V3Ru (110) in Fm-3m (slab thickness = 4.2 Å) was studied in r²SCAN+SOC (remark: doubtful), where its density of states within about 0.2 eV of the Fermi level equals 0.953 states/eV per atom.
Within HSE06 hybrid DFT, Ca2Pd3Sb (10-10) in P63/mmc (slab thickness = 9.7 Å) (remark: doubtful) is found to have a density of states within about 0.2 eV of the Fermi level of 0.378 states/eV per atom.
Within GGA-PBEsol, a (001) film of ScPdIn2 (about 11 Å thick (on the ordered crystal's own axes), with Mg for the outermost In) is found to have a density of states within about 0.2 eV of the Fermi level of 0.677 states/eV per atom.
Within DFT-LDA, Ti2NbIn (110) in Fm-3m (slab thickness = 11.6 Å) is found to have a density of states within about 0.2 eV of the Fermi level of 1.199 states/eV per atom.
SrTl (110) in Pm-3m (slab thickness = 17.0 Å) was studied in HSE06 hybrid DFT, where its density of states within about 0.2 eV of the Fermi level equals 0.585 states/eV per atom.
Within GGA-PBEsol, NbCoP (010) in Pnma (slab thickness = 5.4 Å) is found to have a density of states within about 0.2 eV of the Fermi level of 1.011 states/eV per atom.
Within BEEF-vdW, La2NiGa6 in Fm-3m is found to have a density of states within about 0.2 eV of the Fermi level of 0.343 states/eV per atom.
Ni7Ge2Si in I4/mmm was studied in r²SCAN+rVV10, where its density of states within about 0.2 eV of the Fermi level equals 0.440 states/eV per atom.
Within GGA-PBEsol, CoPtSi2 in P21 is found to have a density of states within about 0.2 eV of the Fermi level of 0.405 states/eV per atom.
Nb2FePd (110) in P4/mmm (slab thickness = 6.0 Å) was studied in GGA-PBEsol, where its density of states within about 0.2 eV of the Fermi level equals 0.990 states/eV per atom.
The (11-20) surface of Mn3Fe2Co2 in R3m (4.8 Å film) was studied in GGA-PBEsol (remark: doubtful), where its density of states within about 0.2 eV of the Fermi level equals 1.304 states/eV per atom, its spin polarisation near the Fermi level equals -4.55 % and its largest spin moment on one atom equals 3.317 μB.
Pd7InSb2 in I4/mmm was studied in SOGGA, where its density of states within about 0.2 eV of the Fermi level equals 0.324 states/eV per atom.
The (10-10) surface of ZrTiMn4 in P-3m1 (12.4 Å film) was studied in GGA-PBEsol, where its density of states within about 0.2 eV of the Fermi level equals 1.289 states/eV per atom.
A (100) thin film of RuAl8 (t_film ≈ 13 Å, surface ∥ parent {110}_cubic, outermost Al → Ga) was studied in r2SCAN meta-GGA, where its density of states within about 0.2 eV of the Fermi level equals 0.404 states/eV per atom.
Ta4NbMo5 (110) in P4/mmm (slab thickness = 6.8 Å) was studied in r2SCAN meta-GGA (remark: doubtful), where its density of states within about 0.2 eV of the Fermi level equals 0.962 states/eV per atom.
The (010) surface of HfTa2MoC4 in C2/m (7.9 Å film) was studied in rMS-RPBEl, where its density of states within about 0.2 eV of the Fermi level equals 0.463 states/eV per atom.